{"compound": "NaAgCdCl4", "space_group": "Imma", "method": "r²SCAN+rVV10", "average volume per atom [Å³ per atom]": 25}
{"compound": "CsAuPaTe₃", "space_group": "No. 63", "method": "r²SCAN+rVV10", "electron m* (∥ a) [m0]": 2.9, "electron m* (∥ b) [m0]": 27, "me* along c [m0]": 30}
{"compound": "NaOH·4H₂O", "space_group": "No. 19", "method": "r²SCAN+rVV10", "bulk modulus [GPa]": 17}
{"compound": "Cu₂ZnO₃", "space_group": "No. 59", "method": "HSE", "maximum absolute local magnetic moment on Cu (atomic-sphere integration) [μB]": 0.70, "maximum absolute local magnetic moment on O (atomic-sphere integration) [μB]": 0.12}
{"compound": "Ni₁₂RhGe₃", "space_group": "No. 123", "method": "r²SCAN", "average Bader volume of Ni [Å^3]": 10.6, "average Bader volume of Rh [Å^3]": 14.2, "average Bader volume of Ge [Å^3]": 12.5}
{"compound": "NaBaAuSnS₄", "space_group": "No. 82", "method": "r²SCAN+rVV10", "average volume per atom [Å³ per atom]": 25}
{"compound": "Na₃WN₃", "space_group": "No. 9", "method": "r²SCAN shifted to the HSE06 gap", "refractive index at 8° from [001] at a wavelength of 589 nm": 2.23, "refractive index for 589 nm light polarised parallel to the b-axis": 2.26, "refractive index at 589 nm nearly normal to the bc plane": 2.27}
{"compound": "ScAgIn", "space_group": "P-6m2", "method": "r²SCAN", "Re(ε) at 633 nm": -6.6, "ε2 at 633 nm": 16}